Task: estimate the scalar-relativistic MP2 result for an isolated system of one neutral sulfur atom and one neutral indium atom (lowest electronic state found, classical scattering, repulsive part of the potential, vs. center-of-mass energy) (remark: not checked against measurements; the basis may hold a barely bound electron too tightly).
Answer: diffusion cross section at 3000 eV 0.623 Å²

Task: estimate the PBE0-D3(BJ) on r2SCAN+rVV10 geometries result for the reaction Si-O + HF → Si-F + H-O of one molecule with one Si-O bond in organosilicate glass (SiCOH) with two methyl groups to three Si (modelled as Si27C18O45H54) (at one 1.64 Å bond picked for a low product, with the attacked Si bonded to 3 O and 1 C, and the leaving O to 2 Si at an angle of 134° to the bond) (remark: the same calculation in r2SCAN+rVV10 missed its lab check on reaction energies; the glass is a bond-switching model).
Answer: ΔEr with respect to the isolated gas molecule and the empty glass host (exothermic if < 0) -0.68 eV

Q: What does HISS give for a N_{O} center in Ga1 In1 O4 Zn1 (space group P2/m) (cation-ordered cell, O site with 2 Ga + 2 Zn neighbours and average bond length 1.99 Å, M = 2 μB at charge +3, M = 1 μB at charge +2) (remark: one charge is never the lowest (negative U); the spin is unsure; an unsure charge correction; such values missed their lab check)?
A: The vertical luminescence energy for conduction-band electron capture, initial defect charge +3 is 0.69 eV, the vertical electron photoionization energy of the defect in charge state +2 is 4.01 eV and the vertical excitation energy from the VBM to the defect level, initial charge state +3 is 3.35 eV.

Task: estimate the HISS result for a Pb_{Hf} center in monoclinic HfO2 (space group P2_1/c) (total magnetization (μB): 1 for q = +1, 0 for q = 0) (remark: such values missed their lab check).
Answer: 1D effective phonon energy ħΩ, charge +1, +1/0 CCD 27 meV, energy released on relaxing charge state 0 from the equilibrium geometry of charge state +1 to its own 1.43 eV, Huang–Rhys factor S for relaxation in charge state 0 from the geometry of charge state +1 43, 1D effective phonon energy ħΩ, charge 0, +1/0 CCD 29 meV and PL band width W(0 K) for electron capture by the +1 state 0.55 eV

Task: estimate the harmonic transition-state theory on RPBE//rev-vdW-DF2 result for the surface step NH3* + F* ⟶ NH2* + HF* on tetragonal MoSi2(112) terminated by Si (remark: a lower minimum than the products' lies just after the saddle).
Answer: log10 kb (s⁻¹ per site, unit coverages) at 300 °C 11.7

Task: estimate the r2SCAN+rVV10 result for SiCl4 adsorbate on a clean ZrN(100) substrate (not dissociated, surface concentration 0.73E14 cm-2) (remark: this method missed its lab check; partly dissociated, with a bond stretched by over 18%; at best metastable, as a reacted form is lower in r2SCAN+rVV10).
Answer: adsorbate binding energy Eb (more negative = stronger binding) -3.53 eV

Task: estimate the r2SCAN+rVV10 result for tricarbonyl(trimethylenemethane)ruthenium adsorbed on a full inhibitor layer of pyridine (bound by pyridine → C5H4N* + H*; 3.8 per nm²), less one molecule per cell, on bare C54-TiSi2(001) slab (1.57 nm² periodic slab model) (remark: the slab has a lower form).
Answer: closest approach of the molecule's O to any surface Ti atom 3.29 angstrom, Δz of the precursor's Ru from the undisturbed layer's top heavy atom, positive above it 1.5 angstrom and Bader net charge of the adsorbate -0.05 e

Task: estimate the DFT-r2SCAN result for the H_{i}-Ga_{Si} complex in α-quartz SiO2 (space group P3_221) (total magnetization (μB): 1 for q = +1, 0 for q = 0) (remark: one charge would lose its carrier to a band; depends on the cell's size; such barriers missed their lab check, and real ones can be far lower).
Answer: classical barrier to hole trapping by the defect in charge state 0, from configuration-coordinate curves 0.20 eV

Q: What does HISS + transition-state theory with a kT/h prefactor give for oxygen vacancy (V_O) close to the interface between amorphous SiO2 and amorphous InGaZnO4 (0.8 Å into the amorphous InGaZnO4 from interface 1, total charge +1, reaction: H in the O vacancy → the vacancy + H on a nearby anion) (remark: one path at one site in one model; not checked against measurements)?
A: The log10 of the ZPE-corrected forward rate constant in s⁻¹ at 125 °C is -16.5 and the log10 of the ZPE-corrected forward rate constant in s⁻¹ at 400 °C is -4.3.

Q: What does RPBE//rev-vdW-DF2 give for SiO on the Al/Co-terminated (110) surface of CoAl (remark: the same calculation in rev-vdW-DF2 missed its lab check)?
A: The adsorption energy ΔE_ads (exothermic negative) is -2.10 eV and the energy of formation from H2O(g), SiH4(g) and H2(g) is -0.74 eV.

Task: estimate the r2SCAN-D4/SMD//B3LYP-D4 with no outer waters result for the aqueous conversion of [Co(C4H3O6)(H2O)3]⁻ (octahedral, quartet, ligand bound by 1 alcohol O, 1 alcohol OH and 1 carboxyl O, protonated at coordinated alcohol O) to [Co(C4H4O6)(OH)(H2O)4]⁻ (octahedral, quartet, ligand bound by 1 carboxyl O, protonated at alcohol O ×2) (balanced by liquid water; ligand, in any protonation state: L-tartrate) (remark: not checked against measurements).
Answer: standard Gibbs free energy change at 25 °C 15.8 kJ/mol

Q: What does transition-state theory on rev-vdW-DF2//r2SCAN+rVV10 give for the reaction Si-H* + Ru(dmbd)(CO)3 → Si-Ru(CO)3(dmbd·H)* (Ru(dmbd)(CO)3 = tricarbonyl(2,3-dimethylbutadiene)ruthenium) on Si(100)-(2×1):H with one H per dimer atom (at a gas pressure of 10 Pa, in a 1.18 nm² simulation cell) (remark: this method missed its lab check on sticking probabilities; the product can fall back, so it assumes a further step that takes 1 s; the saddle may be that of another motion)?
A: The log₁₀ of the net reaction rate per surface site (s⁻¹) at 150 °C, side reactions ignored is -13.3, the log₁₀ of the net reaction rate per surface site (s⁻¹) at 250 °C, side reactions ignored is -13.1, the log₁₀ of the net reaction rate per surface site (s⁻¹) at 350 °C, side reactions ignored is -13.2 and the log₁₀ of the net reaction rate per surface site (s⁻¹) at 450 °C, side reactions ignored is -13.3.

Task: estimate the CCSD(T)//PBE0-D3(BJ) result for the gas-phase reaction Rh(Me-amd)(CO)2 + H2 → RhH(CO)2 + HMe-amd (Me-amd: N,N'-dimethylacetamidinato) (remark: not checked against measurements; the saddle lies below the separated products; a lower saddle may have been missed; oxidative addition wasn't searched).
Answer: one-step activation enthalpy at 298 K relative to the separated reactants 79.1 kJ/mol

Q: What does DFT-HSE06 give for an O vacancy near the interface of SiO2 on 4H-SiC(1-100) (0.3 Å into the amorphous SiO2 from interface 2, at a site bonded to 2 Si, Fermi level at the VBM of 4H-SiC, against O2 molecules) (remark: one site in one model; not checked against measurements)?
A: The formation energy of the +2 charge state is 5.02 eV, the formation energy of the +1 charge state is 5.35 eV and the formation energy of the 0 charge state is 5.47 eV.

Q: What does r2SCAN-D4//ωB97X-D3(BJ) give for the gas-phase ion-pair formation e⁻ + Si(nPr)F2 → Si(nPr)F⁺ + F⁻ + e⁻ (remark: not checked against measurements)?
A: The Eth (thermochemical, 0 K) is 10.15 eV.

Q: What does r2SCAN+rVV10 give for dichlorobis(cyclopentadienyl)hafnium adsorbed on a full inhibitor layer of acetic acid (bound by AcOH + NH2* → C2H3O2* + NH3; 4.3 per nm²), less one molecule per cell, on amorphous Si3N4 with surface densities of 4.3 NH2 and 4.3 NH per nm² (1.16 nm² periodic slab model) (remark: one patch of a glass that a learned potential made; the slab has a lower form)?
A: The shortest distance from the molecule's H to an inhibitor's O is 2.42 angstrom, the Δz of the precursor's Hf from the undisturbed layer's top heavy atom, positive above it is 1.4 angstrom and the Bader net charge of the adsorbate is 0.01 e.

Q: What does PBE0-D3(BJ)//ωB97X-D3(BJ) give for the gas-phase dissociative ionization e⁻ + nBuSH → CH3CH2CH2CHSH + H⁺ + 2 e⁻ (parent molecule: 1-butanethiol) (remark: not checked against measurements)?
A: The Eth (thermochemical, 0 K) is 17.43 eV.

Task: estimate the DFT-HSE06 result for hydrogen interstitial close to the amorphous Al2O3/amorphous InGa3Zn2O8 interface (depth of 2.6 Å in amorphous Al2O3 from interface 1, 1 O neighbor(s) in charge state +1, 1 Al neighbor(s) in charge state -1) (remark: one site in one model; a metastable level; this method missed its lab check).
Answer: Et − Ev (0/-1), a-InGa3Zn2O8 2.33 eV, E_CBM(a-InGa3Zn2O8) − ε(0/-1) 0.53 eV, Et − Ev (0/-1), a-Al2O3 2.03 eV and E_CBM(a-Al2O3) − ε(0/-1) 3.41 eV

Q: What does scalar-relativistic CCSD(T) give for an isolated pair of neutral He and Mo atoms (lowest electronic state found, relative to the separate atoms) (remark: not checked against measurements)?
A: The interatomic potential at 0.3 Å is 763.5 eV, the interatomic potential at 0.35 Å is 545.1 eV, the interatomic potential at 0.4 Å is 394.0 eV, the interatomic potential at 0.45 Å is 287.8 eV, the interatomic potential at 0.5 Å is 212.8 eV and the interatomic potential at 0.6 Å is 121.5 eV.

Q: What does DD-PBE0 on HSE06 geometries give for the V_{N}-Mg_{Ga} complex in wurtzite GaN (charge +1, spin 1/2, about Cs symmetry, nucleus: Mg with 3 N at 1.99 to 2.01 Å, part of the defect, 3.44 Å from the atom with the most spin) (remark: this charge is never the stable one; the isotropic part lacks core polarization)?
A: The ²⁵Mg isotropic hyperfine coupling constant is -4.57 MHz and the axial component b of the ²⁵Mg hyperfine tensor (A∥ = A_iso + 2b) is -1.38 MHz.

Q: What does scalar-relativistic Hartree-Fock give for an isolated neutral O–O atom pair (lowest-energy electronic solution found, vs. two non-interacting atoms) (remark: not checked against measurements)?
A: The interatomic potential at 0.8 Å is 16.90 eV, the interatomic potential at 0.9 Å is 5.658 eV, the interatomic potential at 1 Å is 0.526 eV and the interatomic potential at 1.1 Å is -1.333 eV.

Task: estimate the DFT-r2SCAN result for Pnma Rh2Si(010) with one adsorbed C atom per cell (A = 80 Å² per surface cell) (remark: not checked against measurements; a wider cell would probably scatter more).
Answer: fraction of reflected electrons with conserved in-plane wavevector 0.67 and interband reflection probability of electrons 0.52

Task: estimate the harmonic transition-state theory on optB88-vdW//rev-vdW-DF2 result for the reaction Ru(EtCp)(dmpd)* → Ru(dmpd)* + (EtCp)* on Ru(0001) (dmpd: 2,4-dimethylpentadienyl) (remark: the same calculation in rev-vdW-DF2 missed its lab check on barriers; an adsorbed state has a lower form, perhaps behind a barrier; a lower path, on which other bonds change too, may exist; DFT didn't follow the whole path; the saddle is mainly another motion than the bond's breaking).
Answer: 200 °C forward rate constant, log10(k/s⁻¹) 2.6, 300 °C forward rate constant, log10(k/s⁻¹) 4.3 and 400 °C forward rate constant, log10(k/s⁻¹) 5.5

Q: What does TASK give for O vacancy with added N near the amorphous HfO2/amorphous InGaZn4O7 interface (within non-crystalline InGaZn4O7, 0.6 Å from interface no. 1) (remark: one site in one model; shallow levels aren't counted; its depth differs with its charge)?
A: The equilibrium trap charge state with EF at Ev of a-InGaZn4O7 is 2 e and the most stable charge state when EF lies at the CBM of a-InGaZn4O7 is -1 e.

Task: estimate the HSE06 on r2SCAN geometries result for an O atom (bonded to 4 In; 3.55 Å from the defect) at interstitial H (charge +1; as a hydroxyl; nearest metals Zn at 2.4 Å, In at 2.6 Å, Ga at 2.6 Å, In at 2.7 Å and In at 2.8 Å) in amorphous InGaZnO_x (In/Ga/Zn molar ratio 10/1/1) (remark: such values missed their lab check; a learned potential made the glass).
Answer: C_Q(¹⁷O) -2.98 MHz

Q: What does RPBE + defect scattering theory give for a Ni_{Al} center in Al1 Ru1 (space group Pm-3m) (remark: not checked against measurements)?
A: The residual resistivity per atomic percent in the dilute limit is 7.13 μΩ cm per at.%.

Q: What does r2SCAN+rVV10 give for a shorted metal-ferroelectric-metal structure of Pca2_1 Hf0.5Zr0.5O2(001) with Ti-terminated TiN(111) as top and bottom electrodes (8 cation planes thick, ordered alloy, rock-salt TiN strained to fit the film, abrupt single-domain model, polarization counted from cubic fluorite, polarized from bottom to top, with one O vacancy between cation planes 5 and 6 from the bottom, on a site that is fourfold in the bulk, one per 79 Å², neutral cell, planes counted from the interface that the polarization points away from) (remark: not checked against measurements; the film became distorted at an interface)?
A: The plane-resolved DOS at E = EF in cation plane no. 1 is 0.23 per eV per cation, the plane-resolved DOS at E = EF in cation plane no. 2 is 0.013 per eV per cation, the plane-resolved DOS at E = EF in cation plane no. 3 is 0.0019 per eV per cation, the plane-resolved DOS at E = EF in cation plane no. 4 is 0.00049 per eV per cation, the plane-resolved DOS at E = EF in cation plane no. 5 is 0.0028 per eV per cation and the plane-resolved DOS at E = EF in cation plane no. 6 is 0.018 per eV per cation.

Q: What does RPBE//rev-vdW-DF2 give for the reaction CH3NH* → CH3* + NH* on Si-terminated IrSi(011) (axes b < a < c)?
A: The forward activation barrier from the adsorbed reactant is 2.83 eV.

Task: estimate the scalar-relativistic r2SCAN result for an isolated system of one neutral nickel atom and one neutral zirconium atom (lowest-energy electronic solution found, vs. two non-interacting atoms) (remark: not checked against measurements; r2SCAN's free Zr atom has a configuration that isn't the lowest in CCSD(T)).
Answer: interatomic potential at 1.5 Å 5.216 eV, interatomic potential at 1.6 Å 1.678 eV, interatomic potential at 1.8 Å -1.687 eV and interatomic potential at 2 Å -2.736 eV

Q: What does HSE06 (relaxed in HSE06) give for one N atom replacing one O atom in amorphous In-Ga oxide (In:Ga atomic ratio 1:1) (mean of the values at the individual sites) (remark: a learned potential made the glass; not checked against measurements, and a related check on crystals missed)?
A: The effective two-electron correlation energy (U_eff) is -0.25 eV.

Task: estimate the RPBE//rev-vdW-DF2 result for an adlayer of CH2CHCH2 on Si-terminated PtSi(011) (axes b < a < c) (1.58 nm² cell) (remark: not checked against measurements).
Answer: average formation energy per adsorbate at a coverage of 6.3 nm⁻², relative to gas-phase CH4 and H2 3.59 eV

Q: What does HSE06 on r2SCAN geometries give for an O atom (bonded to 1 In and 3 Zn; 1.85 Å from the defect) at interstitial H (charge -1; as a hydroxyl; nearest metals Zn at 2.3 Å, Zn at 2.6 Å, Zn at 2.6 Å, Zn at 2.6 Å and Zn at 2.7 Å) in amorphous indium zinc oxide with an atomic In:Zn ratio of 1:2 (remark: such values missed their lab check; a learned potential made the glass; it may ionize in a larger cell; metals trap two of the electrons, and in HSE06 such forms are almost never as stable as charge +1)?
A: The C_Q(¹⁷O) is -1.35 MHz.